Calculated properties

PBEsol gives the (10-10) surface of URuGa [P-62m] (11.6 Å film) a surface formation energy of 1.88 J m⁻².